Simulation summary

reaction 2 Zn(C2H5)2(g) + MoO2I2(g) → Mo(s) + 2 Zn(C2H5)I(g) + C2H4(g) + 2 CO(g) + 3 H2(g) / r2SCAN+rVV10//rev-vdW-DF2 (remark: this method missed its lab check, putting depositions too far uphill) / electronic reaction energy: 3.41 eV / reaction free energy with each gas at 1 bar (200 °C): -0.45 eV / reaction free energy with each gas at 1 bar (300 °C): -1.11 eV / reaction free energy with each gas at 1 bar (400 °C): -1.77 eV
reaction Ir(C2H4)2(acac)(g) + 3 NH3(g) → Ir(s) + 2 C2H4(g) + 3 HCN(g) + 2 CO(g) + 13/2 H2(g), acac: acetylacetonate / optB88-vdW//rev-vdW-DF2 (remark: this method missed its lab check, putting depositions too far uphill) / electronic reaction energy: 8.94 eV / reaction free energy with each gas at 1 bar (200 °C): 0.85 eV / reaction free energy with each gas at 1 bar (300 °C): -0.47 eV / reaction free energy with each gas at 1 bar (400 °C): -1.81 eV
the reaction Ru(acac)3(g) + 33/17 BH3(g) → Ru(s) + 33/17 BH2OC(CH3)(CHC(CH3)(O))(g) + 15/17 CH3CHO(g) + 1.456 C2H4(g) + 0.6176 CO2(g), acac: acetylacetonate / RPBE//rev-vdW-DF2 (remark: this method missed its lab check, putting depositions too far uphill) / electronic reaction energy: -3.79 eV / reaction free energy with each gas at 1 bar (200 °C): -5.31 eV / reaction free energy with each gas at 1 bar (300 °C): -5.63 eV / reaction free energy with each gas at 1 bar (400 °C): -5.95 eV
reaction 6 AlH3(N(CH3)3)(g) + RhF6(g) → Rh(s) + 6 AlF(g) + 6 N(CH3)3(g) + 9 H2(g) / rev-vdW-DF2 (remark: this method missed its lab check, putting depositions too far uphill) / electronic reaction energy: -6.85 eV / reaction free energy with each gas at 1 bar (200 °C): -16.42 eV / reaction free energy with each gas at 1 bar (300 °C): -18.28 eV / reaction free energy with each gas at 1 bar (400 °C): -20.14 eV
the reaction Ni(dmap)2(g) + 3 SiH2I2(g) → NiSi2(s) + CH3N(CH3)CH2C(CH3)O(g) + CH3CHCH2(g) + CH3NCH2(g) + SiI2(g) + H2(g) + H2O(g) + 4 HI(g), dmap: 1-dimethylamino-2-propoxide / rev-vdW-DF2 (remark: this method missed its lab check, putting depositions too far uphill) / electronic reaction energy: 4.02 eV / reaction free energy with each gas at 1 bar (200 °C): -1.08 eV / reaction free energy with each gas at 1 bar (300 °C): -2.03 eV / reaction free energy with each gas at 1 bar (400 °C): -2.98 eV